InGaZnO$_{4}$ (amorphous, initially bare) after 2-for-1 substitution of F for O at 6.0 O sites per square nanometer, reaction O(surface) + 2 HF(g) → 2 F(surface) + H2O(g), surface unit cell of 1.16 nm² | r²SCAN+rVV10 (remark: not checked against measurements; one patch of a glass that a learned potential made) | coverage-averaged reaction energy, 0 → this coverage -1.90 eV | incremental reaction energy, averaged from 3.4 per nm² up to this coverage -1.68 eV
Cl-substituted a-HfO$_{2}$, 5.0 of the initial 6.7 OH per nm² exchanged for Cl, reaction OH(surface) + 1/2 Cl2(g) → Cl(surface) + 1/2 O2(g) + 1/2 H2(g), surface unit cell of 1.20 nm² | rev-vdW-DF2//r²SCAN+rVV10 (remark: not checked against measurements; a rebuilt layer, which a real surface needn't reach; one patch of a glass that a learned potential made) | coverage-averaged reaction energy, 0 → this coverage 1.33 eV
initially bare InP(110) surface at HCl coverage of 0.7 nm⁻², reaction HCl(g) → HCl(surface, split or whole), surface unit cell of 1.47 nm² | RPBE//r²SCAN+rVV10 (remark: r2SCAN+rVV10 missed its lab check on metals) | coverage-averaged reaction energy, 0 → this coverage -1.00 eV
rearranged form of amorphous SiO2 with F, after replacing 2.8 O per nm² by 2 F each, reaction O(surface) + F2(g) → 2 F(surface) + 1/2 O2(g), 1.45 nm² cell | RPBE//r²SCAN+rVV10 (remark: not checked against measurements; one patch of a glass that a learned potential made) | coverage-averaged reaction energy, 0 → this coverage -3.92 eV
fluorinated α-Al2O3(0001), with 15.3 bridging F per nm², after replacing 1.5 O per nm² by 2 F each, reaction O(surface) + F2(g) → 2 F(surface) + 1/2 O2(g), 1.37 nm² cell | rev-vdW-DF2//r²SCAN+rVV10 (remark: not checked against measurements; a rebuilt layer, which a real surface needn't reach) | coverage-averaged reaction energy, 0 → this coverage -3.11 eV
initially bare Si0.5Ge0.5(100), with buckled dimers (p(2×2)), after adsorbing 4.9 HCl per nm², reaction HCl(g) → HCl(surface, split or whole), surface unit cell of 1.23 nm² | r²SCAN+rVV10 (remark: this method missed its lab check on metals; a rebuilt layer, which a real surface needn't reach; one random arrangement of the alloy) | coverage-averaged reaction energy, 0 → this coverage -2.04 eV | incremental reaction energy, averaged from 3.3 per nm² up to this coverage -1.00 eV
initially bare GaN(10-10), after replacing 2.0 N per nm² by 3 Cl each, reaction N(surface) + 3 HCl(g) → 3 Cl(surface) + NH3(g), 0.99 nm² cell | r²SCAN+rVV10 (remark: not checked against measurements) | coverage-averaged reaction energy, 0 → this coverage -4.38 eV | incremental reaction energy, averaged from 1.0 per nm² up to this coverage -4.10 eV
clean Al(110) surface after uptake of 6.7 F atoms/nm², reaction HF(g) → F(surface) + 1/2 H2(g), surface unit cell of 0.90 nm² | RPBE//r²SCAN+rVV10 (remark: r2SCAN+rVV10 missed its lab check; a rebuilt layer, which a real surface needn't reach) | coverage-averaged reaction energy, 0 → this coverage -1.55 eV
initially bare CoSi2(111), ending in a Si-Co-Si trilayer, after adsorbing 3.6 F per nm², reaction HF(g) → F(surface) + 1/2 H2(g), surface unit cell of 1.10 nm² | r²SCAN+rVV10 (remark: not checked against measurements) | coverage-averaged reaction energy, 0 → this coverage -1.33 eV
clean Ir(111) surface after uptake of 5.2 Cl atoms/nm², reaction HCl(g) → Cl(surface) + 1/2 H2(g), surface unit cell of 0.76 nm² | rev-vdW-DF2//r²SCAN+rVV10 (remark: r2SCAN+rVV10 missed its lab check) | coverage-averaged reaction energy, 0 → this coverage -0.82 eV
NiSi(010) (Pnma, b < a and b < c) with 21.3 H atoms per nm² adsorbed on the clean surface, reaction H(g) → H(surface), surface unit cell of 1.13 nm² | rev-vdW-DF2//r²SCAN+rVV10 (remark: not checked against measurements; a rebuilt layer, which a real surface needn't reach; the starting surface has a lower form) | coverage-averaged reaction energy, 0 → this coverage -2.59 eV
initially bare β-Si3N4(10-10), after adsorbing 6.0 Cl per nm², reaction Cl(g) → Cl(surface), 1.32 nm² cell | r²SCAN+rVV10 (remark: not checked against measurements; a rebuilt layer, which a real surface needn't reach) | coverage-averaged reaction energy, 0 → this coverage -3.57 eV
clean Cu(110) surface after uptake of 8.4 F atoms/nm², reaction HF(g) → F(surface) + 1/2 H2(g), surface unit cell of 0.72 nm² | RPBE//r²SCAN+rVV10 (remark: r2SCAN+rVV10 missed its lab check) | coverage-averaged reaction energy, 0 → this coverage 0.09 eV
hydroxylated monoclinic ZrO$_{2}$(-111), with 4.5 bridging OH per nm², after replacing 0.8 OH per nm² by Cl, reaction OH(surface) + HCl(g) → Cl(surface) + H2O(g), surface unit cell of 1.33 nm² | rev-vdW-DF2//r²SCAN+rVV10 (remark: not checked against measurements) | coverage-averaged reaction energy, 0 → this coverage -0.58 eV
Si(111):H with one H on every top-layer Si atom, after uptake of 3.5 HF per nm², reaction HF(g) → HF(surface, split or whole), surface unit cell of 1.15 nm² | r²SCAN+rVV10 (remark: this method missed its lab check on metals; a rebuilt layer, which a real surface needn't reach) | coverage-averaged reaction energy, 0 → this coverage -1.12 eV | incremental reaction energy, averaged from 2.6 per nm² up to this coverage -1.06 eV
HCl-adsorbed Ge(100) (θ = 0.8 HCl/nm², clean starting surface: p(2×2), buckled dimers), reaction HCl(g) → HCl(surface, split or whole), surface unit cell of 1.28 nm² | RPBE//r²SCAN+rVV10 (remark: r2SCAN+rVV10 missed its lab check on metals) | coverage-averaged reaction energy, 0 → this coverage -1.28 eV
clean Ni(100) surface after uptake of 16.7 S atoms/nm², reaction S(g) → S(surface), surface unit cell of 0.96 nm² | rev-vdW-DF2//r²SCAN+rVV10 (remark: r2SCAN+rVV10 missed its lab check; a rebuilt layer, which a real surface needn't reach; its electronic state is in doubt) | coverage-averaged reaction energy, 0 → this coverage -4.72 eV
initially clean bixbyite In$_{2}$O$_{3}$(111) with 2.3 adsorbed H atoms per nm², reaction 1/2 H2(g) → H(surface), surface unit cell of 1.78 nm² | RPBE//r²SCAN+rVV10 (remark: not checked against measurements; electrons probably enter the slab's conduction band, so it's sensitive to the cell and method) | coverage-averaged reaction energy, 0 → this coverage -0.48 eV
HF-modified α-MoO$_{3}$(010) (5.4 molecules/nm² adsorbed on the bare surface), reaction HF(g) → HF(surface, split or whole), surface unit cell of 1.29 nm² | RPA@PBEsol//r²SCAN+rVV10 (remark: not checked against measurements; a rebuilt layer, which a real surface needn't reach; the slab may be too thin) | coverage-averaged reaction energy, 0 → this coverage -0.21 eV
initially bare Mo(110), after adsorbing 10.7 F per nm², reaction F(g) → F(surface), 0.84 nm² cell | rev-vdW-DF2//r²SCAN+rVV10 (remark: r2SCAN+rVV10 missed its lab check) | coverage-averaged reaction energy, 0 → this coverage -5.19 eV
initially bare (10-10) surface of wurtzite ZnO, with 6.0 nm⁻² O each replaced by 2 Br, reaction O(surface) + Br2(g) → 2 Br(surface) + 1/2 O2(g), surface unit cell of 1.34 nm² | RPBE//r²SCAN+rVV10 (remark: not checked against measurements) | coverage-averaged reaction energy, 0 → this coverage -0.03 eV
Cl adsorbed on clean TiN(100), coverage 5.6 nm⁻², reaction HCl(g) → Cl(surface) + 1/2 H2(g), surface unit cell of 0.71 nm² | r²SCAN+rVV10 (remark: not checked against measurements) | coverage-averaged reaction energy, 0 → this coverage -1.65 eV
clean Ru(0001) surface after uptake of 15.9 Br atoms/nm², reaction Br(g) → Br(surface), surface unit cell of 0.76 nm² | r²SCAN+rVV10 (remark: this method missed its lab check; a rebuilt layer, which a real surface needn't reach) | coverage-averaged reaction energy, 0 → this coverage -2.46 eV
clean Pd(110) surface after uptake of 7.0 Cl atoms/nm², reaction 1/2 Cl2(g) → Cl(surface), surface unit cell of 0.86 nm² | rev-vdW-DF2//r²SCAN+rVV10 (remark: r2SCAN+rVV10 missed its lab check; its electronic state is in doubt; r2SCAN+rVV10's magnetism here may be an artefact) | coverage-averaged reaction energy, 0 → this coverage -1.77 eV | incremental reaction energy, averaged from 4.7 per nm² up to this coverage -1.46 eV
ML-MoS$_{2}$ with a substitutional Cl density of 2.9 nm⁻² on S sites, reaction S(surface) + HCl(g) + 1/2 H2(g) → Cl(surface) + H2S(g), surface unit cell of 1.40 nm² | rev-vdW-DF2//r²SCAN+rVV10 (remark: not checked against measurements) | coverage-averaged reaction energy, 0 → this coverage 1.73 eV | incremental reaction energy, averaged from 1.4 per nm² up to this coverage 1.65 eV
clean rutile SnO$_{2}$(110) surface after O → 2 Cl exchange at 2.3 O sites per nm², reaction O(surface) + 2 HCl(g) → 2 Cl(surface) + H2O(g), surface unit cell of 1.29 nm² | r²SCAN+rVV10 (remark: not checked against measurements; sensitive to the slab's thickness) | coverage-averaged reaction energy, 0 → this coverage -2.29 eV | incremental reaction energy, averaged from 1.6 per nm² up to this coverage -2.15 eV
initially bare MgO(100), after replacing 5.7 O per nm² by 2 Br each, reaction O(surface) + 2 HBr(g) → 2 Br(surface) + H2O(g), 1.41 nm² cell | rev-vdW-DF2//r²SCAN+rVV10 (remark: not checked against measurements; a rebuilt layer, which a real surface needn't reach) | coverage-averaged reaction energy, 0 → this coverage -0.69 eV | incremental reaction energy, averaged from 2.8 per nm² up to this coverage -0.53 eV
hydroxylated h-La$_{2}$O$_{3}$(0001) (rearranged, surface OH) after OH → Cl substitution at 10.0 nm⁻², reaction OH(surface) + HCl(g) → Cl(surface) + H2O(g), surface unit cell of 1.20 nm² | RPBE//r²SCAN+rVV10 (remark: not checked against measurements; a rebuilt layer, which a real surface needn't reach) | coverage-averaged reaction energy, 0 → this coverage -0.80 eV | incremental reaction energy, averaged from 7.5 per nm² up to this coverage -1.31 eV
H adsorbed on clean AlN(10-10), coverage 13.0 nm⁻², reaction 1/2 H2(g) → H(surface), surface unit cell of 0.93 nm² | RPBE//r²SCAN+rVV10 (remark: not checked against measurements) | coverage-averaged reaction energy, 0 → this coverage -0.69 eV | incremental reaction energy, averaged from 8.6 per nm² up to this coverage -0.59 eV